MACE-MPA-0 (machine-learned potential) predicts that Zr2Ta3C5 (C2/m) (+2.25% biaxial strain in the (001) plane) has an energy relative to the unstrained cell of 25.23 meV/atom and a mean in-plane stress, positive in tension of 14.58 GPa.

MACE-MPA-0 (machine-learned potential) gives ilmenite CdTiO3 ((0001)-plane biaxial strain: +2%) an energy relative to the unstrained cell of 9.148 meV/atom and a mean in-plane stress, positive in tension of 5.894 GPa.

SevenNet-l3i5 (machine-learned potential) gives trigonal ordered In0.5Ga0.5N (P3m1) (ε_[11-20] = -3%, uniaxial) an energy relative to the unstrained cell of 7.036 meV/atom and a uniaxial stress, positive in tension of -5.490 GPa.

PBE+D3(BJ) predicts that trigonal bismuth telluride (BiTe) (P-3m1) (sheared by +1.5% between the [0001] and [1-100] axes) has an energy relative to the unstrained cell of 0.948 meV/atom and a shear stress of 0.608 GPa.

Stillinger-Weber (force field) predicts that monoclinic ordered Cd0.4Hg0.2Zn0.4S (Cm) (ε_[010] = -0.5%, uniaxial) has an energy relative to the unstrained cell of 0.168 meV/atom and a uniaxial stress, positive in tension of -0.497 GPa.

PBEsol gives wurtzite ZnTe (P6_3mc) (ε_[0001] = -3%, uniaxial) an energy relative to the unstrained cell of 7.783 meV/atom.

GFN1-xTB (tight binding) predicts that In4SbAs3 (P-43m) (+1% biaxial strain in the (001) plane) has an energy relative to the unstrained cell of 0.588 meV/atom and a mean in-plane stress, positive in tension of 0.325 GPa.

PBE predicts that tetragonal ordered Cs0.5Rb0.5CuHfN2 (I-42m) ((001)-plane biaxial strain: +1.5%) has an energy relative to the unstrained cell of 5.491 meV/atom and a mean in-plane stress, positive in tension of 3.033 GPa.

PW91 gives tetragonal potassium magnesium arsenide (KMgAs) (P4/nmm) ((100)-plane biaxial strain: +3%) an energy relative to the unstrained cell of 9.067 meV/atom and a mean in-plane stress, positive in tension of 1.587 GPa.

rSCAN predicts that SiGe (Pmma) (-3% biaxial strain in the (010) plane, other dimensions held) has an energy relative to the unstrained cell of 27.82 meV/atom and a mean in-plane stress, positive in tension of -7.348 GPa.

GFN1-xTB (tight binding) predicts that monoclinic palladium nickel silicide (PdNi3Si4) (Pm) ((100)-plane biaxial strain: +2.25%) (remark: doubtful: it relaxed to a cell whose proportions differ from the given one's by over 8%) has an energy relative to the unstrained cell of 4.774 meV/atom and a mean in-plane stress, positive in tension of 1.745 GPa.

vdW-DF-C09 predicts that CaCdZnS3 (P3m1) (+2% biaxial strain in the (0001) plane, other dimensions held) has an energy relative to the unstrained cell of 7.129 meV/atom and a mean in-plane stress, positive in tension of 2.221 GPa.

PBEsol predicts that SnGe4SeTe4 (R3m) (+1.5% uniaxial strain along [0001]) has an energy relative to the unstrained cell of 0.750 meV/atom and a uniaxial stress, positive in tension of 0.644 GPa.

PET-OMat-S (machine-learned potential) gives MnCo (Pm-3m) (+3% biaxial strain in the (111) plane) an energy relative to the unstrained cell of 22.23 meV/atom and a mean in-plane stress, positive in tension of 10.06 GPa.

MACE-MPA-0 (machine-learned potential) predicts that orthorhombic zirconium platinum silicide (ZrPtSi2) (Pmn2_1) ((001)-plane biaxial strain: +3%) has an energy relative to the unstrained cell of 19.66 meV/atom and a mean in-plane stress, positive in tension of 6.387 GPa.

PBEsol gives tetragonal rubidium lead iodide (RbPb2I5) (I4/mcm) (biaxially strained by +2.25% in the (110) plane, cell otherwise fixed) an energy relative to the unstrained cell of 4.013 meV/atom and a mean in-plane stress, positive in tension of 0.710 GPa.

revPBE+D3(BJ) predicts that hexagonal ordered AlSe0.5S0.5 (P-6m2) (biaxially strained by +2.25% in the (0001) plane, cell otherwise fixed) has an energy relative to the unstrained cell of 9.396 meV/atom and a mean in-plane stress, positive in tension of 2.924 GPa.

PET-OMat-S (machine-learned potential) gives monoclinic ordered Sn0.25Ge0.75Se (Cm) (sheared by +4.5% between the [001] and [010] axes) an energy relative to the unstrained cell of 6.489 meV/atom and a shear stress of 1.817 GPa.

rigid-ion Morse (force field) gives monoclinic magnesium cobalt oxide (MgCo3O4) (P2/m) (ε_[010] = -2.4%, uniaxial) (remark: doubtful) an energy relative to the unstrained cell of 4.485 meV/atom and a uniaxial stress, positive in tension of -6.366 GPa.

PBE gives rhombohedral ordered InP0.5Sb0.5 (R3m) (biaxially strained by +2% in the (0001) plane, cell otherwise fixed) (remark: doubtful) an energy relative to the unstrained cell of 7.890 meV/atom.

rSCAN gives orthorhombic PdAuSn8 intermetallic (C222) (biaxially strained by +1.6% in the (010) plane, cell otherwise fixed) (remark: doubtful) an energy relative to the unstrained cell of 5.169 meV/atom.

GFN1-xTB (tight binding) gives monoclinic ordered W0.5Mo0.5SSe (Pm) (ε_[100] = +3%, uniaxial) an energy relative to the unstrained cell of 7.419 meV/atom and a uniaxial stress, positive in tension of 4.271 GPa.

r2SCAN gives CuGaW2O8 (P2) (+3% biaxial strain in the (001) plane) an energy relative to the unstrained cell of 13.88 meV/atom and a mean in-plane stress, positive in tension of 6.477 GPa.

PBE+D3(BJ) predicts that trigonal ordered MoSe1.5Te0.5 (P3m1) ((0001)-plane biaxial strain: -3%) has an energy relative to the unstrained cell of 25.92 meV/atom and a mean in-plane stress, positive in tension of -6.890 GPa.